DFT results

* a free-standing (100) film of 6 cation layers cut from antipolar orthorhombic (Pbca) Hf0.5Zr0.5O2, indexed on a 10.0 × 5.2 × 5.1 Å cell, Hf and Zr in alternate planes, with 3 H2O taken up on each face per 27 Å² cell: r²SCAN+rVV10 (remark: not checked against measurements; some molecules are loosely bound and turn easily; sensitive to the arrangement of H; the k-mesh can miss a band edge) electron affinity (EA) based on the bulk conduction band edge, averaged over the top and bottom surfaces 2.03 eV